TbNa3Cl6 (space group R3, rhombohedral) by r2SCAN, for one domain at 0 K -> size of the longitudinal piezoelectric coefficient d along c 1.5 pC/N
ZnLi2Ge3 (space group Pna21, orthorhombic), compare: mixture by DFT (PBEsol) -> volume in PBEsol 16.72 Å³ per atom, formation energy in PBEsol -0.221 eV per atom
Al2Ga2La (space group I4/mmm, tetragonal), wavelength: 633, thickness: 10 by r2SCAN, from the optical spectrum -> plasma energy of the free electrons 5.24 eV
Al3Ga3Sr4O12Te (space group P-43n, cubic) by r2SCAN meta-GGA (remark: without LO-TO splitting) -> top optical phonon 926 cm⁻¹
PaLaN2Se (space group P4mm, tetragonal) by r2SCAN meta-GGA -> net moment 0.00 μB per atom
lithium hydride (LiH) (space group P63/mmc, hexagonal) by r2SCAN meta-GGA -> energy of formation -0.41 eV per atom [observed: LiH (NaCl type, Fm-3m): formation enthalpy -91 kJ/mol (298 K)]
B2SeS (space group R3m) by r2SCAN meta-GGA -> hole mass in the heaviest direction 2.06 mₑ, density-of-states mass of the holes 1.19 mₑ, holes' distance to the next band at their edge 0.79 eV, holes' least distance to the next band, among the states near their edge 0.69 eV, limited density-of-states mass of the electrons 3.04 mₑ
D0a Ni3Ta by r2SCAN meta-GGA -> root-mean-square Fermi velocity 3.17 10⁵ m/s
KNa5As2 (space group R-3m) by HSE06 hybrid DFT -> theoretical band gap 1.03 eV
cobalt distannide (CoSn2) (space group Fm-3m, cubic) by r2SCAN meta-GGA -> width of the hyperbolic range of photon energy 0.00 eV, chroma C* 16, lightness L* 80, redness a* -5, yellowness b* 15, least plasma energy over polarisations 5.32 eV
Al2InN3 (space group Cmc21, orthorhombic) by HSE06 hybrid DFT -> energy of formation -0.97 eV per atom
Mo2Tl2O7 (space group Cmce, orthorhombic) by r2SCAN+rVV10 -> energy of formation -1.83 eV per atom
NbBa3As3Se (space group Pnma, orthorhombic) by r2SCAN+rVV10 -> net moment 0.00 μB per atom
vanadium dioxide fluoride (VO2F) (space group Cc, monoclinic) by r2SCAN meta-GGA -> largest coupling of a longitudinal thickness vibration 59.4 %, largest longitudinal piezoelectric stress coefficient 2.97 C/m², hydrostatic piezoelectric coefficient 16.1 pC/N
ReSr2AgO6 (space group P21/c, monoclinic), temperature: 300 by Boltzmann equation in PET-MAD, on a structure that the potential relaxed and DFT didn't -> mean lattice thermal conductivity at 300 K by the Boltzmann equation in a learned potential 1.60 W/(m K), lattice thermal conductivity in its best direction at 300 K by the Boltzmann equation in a learned potential 1.83 W/(m K), lattice thermal conductivity in its worst direction at 300 K by the Boltzmann equation in a learned potential 1.45 W/(m K), ratio of the best direction's lattice thermal conductivity to the worst's at 300 K by the Boltzmann equation in a learned potential 1.26, mean lattice thermal conductivity with one isotope of each element at 300 K by the Boltzmann equation in a learned potential 1.60 W/(m K), mean width of the phonons, as a share of their frequency, at 300 K by the Boltzmann equation in a learned potential 4.6 %
potassium isocyanate (KOCN) (space group Amm2, orthorhombic) by r2SCAN meta-GGA -> density 1.73 g/cm³, cohesive energy 5.08 eV/atom
AcCuO3 (space group Pm-3m) by isotropic Eliashberg theory in PBEsol -> superconducting temperature by isotropic Eliashberg theory 0.0 K
Nb2OS5 (space group P-1, triclinic) by r2SCAN+rVV10 -> energy of formation -1.14 eV per atom
Zn5CdSr3O9 (space group Cc, monoclinic) by r2SCAN meta-GGA -> largest coupling of a longitudinal thickness vibration 12.0 %, largest longitudinal piezoelectric strain coefficient 23.5 pC/N, largest longitudinal piezoelectric stress coefficient 1.43 C/m², largest transverse coefficient e31,f of a clamped film 1.62 C/m², largest longitudinal piezoelectric voltage coefficient 152.8 mV m/N, largest harvesting figure e31,f²/ε 22.0 GPa
double perovskite Cs2AgInBr6 (space group Fm-3m) by r2SCAN+rVV10 -> net moment 0.00 μB per atom
AlPtIrLi (space group R3m, rhombohedral) by r2SCAN meta-GGA -> energy of formation -0.80 eV per atom
Y2Al (space group Pnma) by r2SCAN meta-GGA -> theoretical band gap 0.00 eV
Zr2TaCN2 (space group I4/mmm) by r2SCAN meta-GGA -> volume 11.8 Å³ per atom
P8S3 (space group R3, rhombohedral) by r2SCAN+rVV10 with independent particles and HSE06's gap, at 589 nm -> birefringence at 589 nm, if that lies below the direct gap 0.034, refractive index at 589 nm, if that lies below the direct gap 2.66